| formula | symmetry | case | theory | result | experiment |
|---|---|---|---|---|---|
| MnCu<sub>4</sub>Se<sub>4</sub> | I-42m | - | r²SCAN | density 5.95 g/cc; energy relative to the most stable decomposition products 21 meV atom⁻¹; E<sub>coh</sub> per atom 3.56 eV/atom; density of states at the Fermi level 0.47 per eV per atom | - |
| Sn<sub>2</sub>NiY<sub>3</sub> | Pnma | - | r²SCAN | density 6.11 g/cc; energy relative to the most stable decomposition products 5 meV atom⁻¹; E<sub>coh</sub> per atom 4.69 eV/atom; density of states at the Fermi level 0.50 per eV per atom | - |
| MgAg<sub>2</sub>GeS<sub>4</sub> | P-42m | - | r²SCAN | density 4.09 g/cc; energy relative to the most stable decomposition products 35 meV atom⁻¹; E<sub>coh</sub> per atom 3.51 eV/atom | - |
| Sr3Si4P6 | P21/m | - | r²SCAN | density 3.17 g/cc; energy relative to the most stable decomposition products 3 meV atom⁻¹; E<sub>coh</sub> per atom 4.19 eV/atom | - |
| In<sub>2</sub>Cd<sub>3</sub>S<sub>6</sub> | R3 | - | r²SCAN+rVV10 | density 4.46 g/cc; energy relative to the most stable decomposition products 60 meV atom⁻¹; E<sub>coh</sub> per atom 3.27 eV/atom | - |
| MgAg<sub>2</sub>GeTe<sub>4</sub> | I-42m | - | r²SCAN | density 5.34 g/cc; energy relative to the most stable decomposition products 15 meV atom⁻¹; E<sub>coh</sub> per atom 2.87 eV/atom | - |
| Al<sub>2</sub>ScCON | R3m | - | r²SCAN | density 3.50 g/cc; energy relative to the most stable decomposition products 3 meV atom⁻¹; E<sub>coh</sub> per atom 6.24 eV/atom | - |
| GaTa<sub>3</sub>N | Pm-3m | - | r²SCAN | density 13.89 g/cc; energy relative to the most stable decomposition products 401 meV atom⁻¹; E<sub>coh</sub> per atom 6.67 eV/atom; density of states at the Fermi level 1.17 per eV per atom | - |
| four-layer hexagonal RuBaO<sub>3</sub> | - | without spin polarization | r²SCAN | density 7.06 g/cc; E<sub>coh</sub> per atom 5.39 eV/atom; density of states at the Fermi level 0.674 per eV per atom | - |
| TiYSi | F-43m | - | r²SCAN | density 3.97 g/cc; energy relative to the most stable decomposition products 345 meV atom⁻¹; E<sub>coh</sub> per atom 4.89 eV/atom; density of states at the Fermi level 0.40 per eV per atom | - |
| pseudobrookite-type Ti<sub>2</sub>MgO<sub>5</sub> | - | - | r²SCAN | density 3.66 g/cc; energy relative to the most stable decomposition products -2 meV atom⁻¹; E<sub>coh</sub> per atom 6.44 eV/atom | density 3.58 g/cm³ |
| AlZn<sub>2</sub>O<sub>2</sub>N | Cmc2<sub>1</sub> | - | r²SCAN | density 5.00 g/cc; energy relative to the most stable decomposition products 10 meV atom⁻¹; E<sub>coh</sub> per atom 4.53 eV/atom | - |